According to LAK on r2SCAN geometries, an O atom (bonded to 2 Ga and 1 Zn; 2.98 Å from the defect) at an O vacancy holding one H (charge -1; as H on metal; the missing O was bonded to 2 Ga and 1 Zn; nearest metals Zn at 1.7 Å, Ga at 1.7 Å, Ga at 2.9 Å, Ga at 3.5 Å and In at 3.8 Å) in amorphous InGaZnO4 of low density (4.75 g/cm³) (remark: such values missed their lab check; a learned potential made the glass; metals trap two of the electrons, and in HSE06 such forms are almost never as stable as charge +1) has a quadrupole coupling C_Q of ¹⁷O of 5.60 MHz.